r2SCAN meta-GGA predicts that Ta4VW (P4mm, No. 99) has a volume of 16.9 Å³/atom. r2SCAN meta-GGA predicts that Ir8Ni3 (C2/m, No. 12) (+1.5% [001] uniaxial strain) has a lattice constant a of 8.430 Å, a cell parameter along the b axis of 3.717 Å, a unit cell dimension c of 9.766 Å, a mass density of 19.26 g/cm3, an average distance from each atom to its closest neighbor of 2.644 Å and a shortest Ni–neighbor distance in the first coordination shell of 2.641 Å. DFT (PBEsol) gives Ta6CuP2 (P-62m, No. 189) a volume of 15.5 Å³/atom. r2SCANh predicts that ordered Ga0.5Al0.5Bi (Pmm2, No. 25) (-3% equibiaxial strain in (001)) has a theoretical minimum direct band gap of 0.183 eV.